{"compound": "Hf₄RuAg₃ intermetallic", "space_group": "#123", "method": "revTPSS", "formation energy per atom [eV atom⁻¹]": -0.14}
{"compound": "La3PbB", "space_group": "Pm-3m", "method": "r²SCAN", "formation energy per atom [eV atom⁻¹]": -0.44}
{"compound": "Zn₂SbTi₃O₈", "space_group": "#166", "method": "r²SCAN", "formation energy per atom [eV atom⁻¹]": -2.27}
{"compound": "Sc₂Ru₄GaTl intermetallic", "space_group": "#123", "method": "HSE", "remark": "doubtful: it includes the strain energy of another functional's geometry", "formation energy per atom [eV atom⁻¹]": -0.34}
{"compound": "LaTlInSbSe₄", "space_group": "#10", "method": "TM", "formation energy per atom [eV atom⁻¹]": -0.82}
{"compound": "mercury zinc sulfide (HgZn₆S₇)", "space_group": "#160", "method": "PET-OMat-S (machine-learned potential)", "formation energy per atom [eV atom⁻¹]": -0.70}
{"compound": "HfCu₄Cd intermetallic", "space_group": "#216", "method": "r2SCAN-L", "formation energy per atom [eV atom⁻¹]": -0.13}
{"compound": "KScBi2O6", "space_group": "R3", "system": "R3 order with 38% unlike pairs", "method": "r²SCAN", "formation energy per atom [eV atom⁻¹]": -1.91}
{"compound": "La₂Co₂PbGe₃Si₂", "space_group": "#45", "method": "SOGGA11", "remark": "doubtful: it includes the strain energy of another functional's geometry", "formation energy per atom [eV atom⁻¹]": -0.63}
{"compound": "vanadium aluminum oxide (VAlO₃)", "space_group": "#194", "method": "r2SCAN+rVV10", "remark": "doubtful: it includes the strain energy of another functional's geometry", "formation energy per atom [eV atom⁻¹]": -3.02}
{"compound": "copper aluminum bromide (CuAlBr₄)", "space_group": "#82", "method": "AM05", "formation energy per atom [eV atom⁻¹]": -0.91}
{"compound": "Ca₄P₂HBr", "space_group": "#166", "method": "HSE", "remark": "doubtful: it includes the strain energy of another functional's geometry", "formation energy per atom [eV atom⁻¹]": -1.29}
{"compound": "mercury zinc sulfide (HgZn₃S₄)", "space_group": "#38", "system": "ordered Imm2 structure", "method": "HSE", "formation energy per atom [eV atom⁻¹]": -0.74}
{"compound": "Pd₄Te₃SeBr₈", "space_group": "#8", "method": "r2SCAN+D3(BJ)", "formation energy per atom [eV atom⁻¹]": -0.55}
{"compound": "ZrCrIr6", "space_group": "P4/mmm", "method": "GGA-PBEsol", "formation energy per atom [eV atom⁻¹]": -0.44}
{"compound": "BaBiO3", "space_group": "Pm-3m", "method": "GGA-PBEsol", "formation energy per atom [eV atom⁻¹]": -1.87}
{"compound": "bismuth selenide (Bi₂Se)", "space_group": "#164", "method": "r2SCAN+rVV10", "formation energy per atom [eV atom⁻¹]": -0.23}
{"compound": "YLu₂Cu₃ intermetallic", "space_group": "#123", "method": "r²SCAN", "formation energy per atom [eV atom⁻¹]": -0.27}
{"compound": "Ca₄AgAu₂Bi intermetallic", "space_group": "#166", "method": "GGA-PBEsol", "formation energy per atom [eV atom⁻¹]": -0.67}
{"compound": "gold palladium germanide (Au₄Pd₄Ge)", "space_group": "#139", "method": "r2SCAN+SOC", "formation energy per atom [eV atom⁻¹]": -0.12}
{"compound": "W₂Pb₂S₅Se₃", "space_group": "#156", "method": "HSE", "remark": "doubtful: it includes the strain energy of another functional's geometry", "formation energy per atom [eV atom⁻¹]": -0.02}
{"compound": "titanium iron antimonide (TiFeSb)", "space_group": "#186", "method": "HSE", "remark": "doubtful: it includes the strain energy of another functional's geometry", "formation energy per atom [eV atom⁻¹]": -0.23}
{"compound": "lutetium scandium copper silicide (LuScCu₂Si₂)", "space_group": "#187", "method": "GGA-PBEsol", "formation energy per atom [eV atom⁻¹]": -0.67}
{"compound": "Mo₃Sn₂S₃Se₇", "space_group": "#156", "method": "LDA", "remark": "doubtful: it includes the strain energy of another functional's geometry", "formation energy per atom [eV atom⁻¹]": -0.38}
{"compound": "NbMoSi₂C₄", "space_group": "#156", "method": "PET-OMat-S (machine-learned potential)", "formation energy per atom [eV atom⁻¹]": 0.13}
{"compound": "Sc₅RhPd₄ intermetallic", "space_group": "#123", "method": "HSE", "remark": "doubtful: it includes the strain energy of another functional's geometry", "formation energy per atom [eV atom⁻¹]": -1.08}
{"compound": "ruthenium silver fluoride (RuAgF₆)", "space_group": "#163", "method": "r²SCAN", "formation energy per atom [eV atom⁻¹]": -1.85}
{"compound": "cadmium mercury zinc telluride (CdHgZn₂Te₄)", "space_group": "#8", "method": "GGA-PBEsol", "formation energy per atom [eV atom⁻¹]": -0.30}
{"compound": "barium bismuth nitride (BaBiN₃)", "space_group": "#221", "method": "r²SCAN", "formation energy per atom [eV atom⁻¹]": 0.82}
{"compound": "zirconium vanadium carbide (ZrV₂C₂)", "space_group": "#71", "method": "RPA@r2SCAN", "formation energy per atom [eV atom⁻¹]": -0.68}
{"compound": "titanium chromium boride (TiCrB₄)", "space_group": "#191", "method": "PET-OMat-S (machine-learned potential)", "formation energy per atom [eV atom⁻¹]": -0.70}
{"compound": "hafnium indium nitride (Hf₅In₂N₃)", "space_group": "#166", "method": "r²SCAN", "formation energy per atom [eV atom⁻¹]": -1.34}